Calculated properties

Nb2S in C2/m, (100) surface, 13.6 Å film; HSE; theoretical VBM–CBM gap: 0.0 eV
Ta$_2$V$_6$Pd in No. 71; HSE; near-Fermi-level density of states (DOS, window half-width ≈ 0.4 eV): 0.694 states/eV per atom; mixing enthalpy with respect to I4/mmm Ta$_8$Pd and I4/mmm V$_8$Pd: 12.56 meV/atom
Sr$_5$Cu$_2$O$_8$ in No. 139, neutral Sr vacancy defect (Vac$_\text{Sr}$) (site 1 of 2), 45-atom cell; r²SCAN; average outward breathing displacement of the defect's nearest neighbours: 0.101 Å; largest host-atom relaxation distance: 0.321 Å
Sc4IrAg3 in R-3m, neutral Ag vacancy (next to 3 Ag, 3 Ir and 8 Sc), 32-atom cell, from the pure elements; HSE (remark: doubtful: it includes the strain energy of another functional's geometry); defect formation enthalpy ΔH$_f$: 0.8 eV
ordered Sr$_4$As$_{0.5}$P$_{2.5}$ in No. 82; GGA-PBEsol; C33: 90.13 GPa; C44: 18.42 GPa; ν$_H$: 0.273
tetragonal LiYF$_4$; r²SCAN (remark: doubtful); m$_h$* (harmonic average over directions): 8.158 m₀
TlAlMo$_2$O$_8$(10$\bar{1}$0) in No. 164, 4.8 Å film; TASK; work function: 4.5 eV
MgPt$_2$Zn$_2$Ga$_2$(11$\bar{2}$0) in No. 166, 8.6 Å film; HSE; work function: 4.5 eV
ZrNb2VN4 in Imm2, (100) surface, 5.9 Å film; r²SCAN; work function: 3.7 eV
TlFeBr$_3$(001) in No. 62, 22.6 Å film; LDA; total magnetic moment per atom: 0.8 μB per atom
GdIr2Si2 in I4/mmm; v2-sregTM (remark: not the ground state); near-Fermi-level density of states (DOS, window half-width ≈ 0.2 eV): 0.336 states/eV per atom; spin polarisation of the electronic states near the Fermi level: 2.36 %; largest atomic spin magnetic moment: 6.824 μB
ilmenite ZnSnO$_3$, vanadium-for-Zn substitution, 25% V; TASK; total magnetic moment per cell: 2.952 μB; largest atomic spin magnetic moment: 2.674 μB
SnAs(100) in No. 107, 9.9 Å film; WC (remark: doubtful: it includes the strain energy of another functional's geometry); surface energy per unit area: 0.6 J/m2
Pt$_5$ZnAl$_2$ in No. 65; r²SCAN; near-Fermi-level density of states (DOS, window half-width ≈ 0.4 eV): 0.197 states/eV per atom
TiCu$_6$GeSe$_8$ in No. 119; HSE; near-Fermi-level density of states (DOS, window half-width ≈ 0.4 eV): 0.466 states/eV per atom
Pd4AuSn in C2/m, (100) surface, 4.2 Å film; HSE; near-Fermi-level density of states (DOS, window half-width ≈ 0.2 eV): 0.557 states/eV per atom